Simulation summary

Formula, Symmetry, System, Theory, Remark, Result
PN2F5, P1, -, rVV10, doubtful, lattice parameter a 4.702 angstrom; unit-cell parameter b 4.971 angstrom; c 5.568 angstrom
BSi2As, "I-42d, tetragonal", -0.75% biaxial strain in the (001) plane, HSE06, -, lattice parameter a 5.033 angstrom; c 10.07 angstrom; density 3.695 g/cm³; mean nearest-neighbour distance 2.105 angstrom; shortest center-to-vertex distance in the As coordination polyhedron 2.375 angstrom; distance from As to its farthest first-shell neighbor 2.375 angstrom